Computed values

compound, symmetry, case, functional, result
Co1 Mn1 Ni6, "P4/mmm, No. 123", "+1.6% (001) biaxial strain, out-of-plane dimension fixed", MEAM (force field), energy relative to the unstrained structure 6.870 meV/atom; half-trace of the in-plane stress tensor (compression negative) 5.938 GPa
Cu5NiSn2, Pmm2, -1.6% uniaxial strain along [010], SevenNet-0 (machine-learned potential), energy relative to the unstrained structure 0.952 meV/atom; applied uniaxial stress (σ > 0 for tension) -1.401 GPa
Ga1 O10 Sb4 V1, "Cm, No. 8", ε_biax = -1.6% in the (001) plane, PET-OMat-S (machine-learned potential), energy relative to the unstrained structure 2.641 meV/atom; half-trace of the in-plane stress tensor (compression negative) -1.771 GPa
Ge2 Mg1 O6 Zn1, "R3, No. 146", uniaxial [11-20] strain of -0.8%, DFT-PBEsol, energy relative to the unstrained structure 0.533 meV/atom; applied uniaxial stress (σ > 0 for tension) -2.150 GPa